Computed values

[r2SCAN+rVV10] β-Si3N4 (0001) with surface densities of 6.0 nm⁻² for NH2 and 6.0 nm⁻² for NH, Si atom (in Cl5H5HfN3Si2; bonded to 2 N, 2 Cl and Si) of the adsorbed product of the step Hf-N-H* + Si2Cl6 → Hf-N-Si(SiCl3)Cl2* + HCl (earlier: HfCl4 binds at N-H and loses Cl as HCl, then NH3 replaces the grafted group's Cl with NH2, releasing HCl (three times); SiCl3 = trichlorosilyl), surface concentration Γ = 0.67 nm⁻² (remark: the product may have lower forms): shortest bond length Si-N = 1.70 Å, longest bond length Si-N = 1.91 Å, shortest bond length Si-Cl = 2.09 Å, longest bond length Si-Cl = 2.35 Å, bond length Si-Si = 2.37 Å, height above the adsorbate-free surface's top heavy atom = 3.2 Å